Simulation summary

[r2SCAN meta-GGA] SrCaMgAsP [Cmc21]: bulk modulus K = 47 GPa
[MACE-MPA-0 (machine-learned potential)] BaCdIn3 [I-4m2]: bulk modulus K = 33 GPa
[SevenNet-l3i5 (machine-learned potential)] CsRbOsO2F4 [Cm]: bulk modulus K = 17 GPa
[HSE06 hybrid DFT] TiIr [Cmcm]: bulk modulus K = 254 GPa
[HSE06 hybrid DFT] ScInSnAl [Pmmm]: bulk modulus K = 70 GPa
[PET-MAD-S 1.6 (machine-learned potential)] Fr2RbK3H6 [Cm]: bulk modulus K = 14 GPa
[PET-OMat-S (machine-learned potential)] La2IrRh [Fm-3m]: bulk modulus K = 90 GPa
[DFT (PBEsol)] Zn5SeTe4 [I-4]: bulk modulus K = 53 GPa
[PET-OMAD-S (machine-learned potential)] Al2GeS [I-42d]: bulk modulus K = 63 GPa
[PET-OMat-S (machine-learned potential)] Ti2Cu3Ga [R-3m]: bulk modulus K = 119 GPa
[optB88-vdW] LuSbI6 [C2]: bulk modulus K = 12 GPa
[DFT (PBEsol)] LaIr2In2 [I4/mmm]: bulk modulus K = 115 GPa
[PET-MAD-S 1.6+D3(BJ) (machine-learned potential)] Na4Be4AsP3 [Imm2]: bulk modulus K = 56 GPa
[PET-OMat-S (machine-learned potential)] NiCu2Ag [P2/m]: bulk modulus K = 137 GPa
[DFT (PBEsol)] La6Tl4AlGa [C2/m] (remark: doubtful: it relaxed to a cell whose proportions differ from the given one's by over 8%): bulk modulus K = 55 GPa
[SevenNet-l3i5+D3(BJ) (machine-learned potential)] Na2AlGaS4 [I-42m]: bulk modulus K = 39 GPa